tetragonal WS₃ (tungsten trisulfide) (space group P4/nmm, #129)
functional: PET-MAD-S 1.6 (machine-learned potential)
total-energy difference E − E_P6/mmm: 9.06 meV atom⁻¹

hexagonal BiCd₂ (space group P6₃/mmc, #194)
functional: MACE-MPA-0 (machine-learned potential)
total-energy difference E − E_P6/mmm: 1.74 meV atom⁻¹

alpha-titanium (space group P6₃/mmc, #194)
functional: DFT-PBE
remark: doubtful: it includes the strain energy of another functional's geometry
total-energy difference E − E_P6/mmm: 4.82 meV atom⁻¹

face-centered cubic niobium
functional: GFN1-xTB (tight binding)
total-energy difference E − E_P6/mmm: 28.55 meV atom⁻¹

C15 CaAl2 (space group Fd-3m)
functional: rSCAN
remark: doubtful: it includes the strain energy of another functional's geometry
total-energy difference E − E_P6/mmm: -68.56 meV atom⁻¹

hexagonal LaRu₃Si₂ (space group P6/mmm, #191), P63/mcm symmetry prior to optimization
functional: PW91
remark: doubtful: it includes the strain energy of another functional's geometry
total-energy difference E − E_P6/mmm: 1.14 meV atom⁻¹

face-centered cubic mercury
functional: DFT-PBEsol
remark: doubtful: it includes the strain energy of another functional's geometry
total-energy difference E − E_P6/mmm: 58.76 meV atom⁻¹